post-reaction complex for the gas-phase ligand metathesis WHBr₄ + AlH₃ → WH₂Br₃ + AlH₂Br, calculated as a doublet | ωB97X-V | Al-Br distance (bond that the reaction forms): 2.27 Å | Al-Br Mayer bond order (bond that the reaction forms): 1.15
the reactant complex of the gas-phase ligand exchange WHBr4 + AlH3 → WH2Br3 + AlH2Br, doublet | ωB97X-D3(BJ) | Al-Br distance (bond that the reaction forms): 3.49 Å | Al-Br Mayer bond order (bond that the reaction forms): 0.00
pre-reactive complex for gas-phase ligand exchange between TaHBr₄ and AlH₃ to form TaH₂Br₃ and AlH₂Br, singlet spin state | ωB97X-D3(BJ) | Al-Br distance (bond that the reaction forms): 3.40 Å | Al-Br Mayer bond order (bond that the reaction forms): 0.00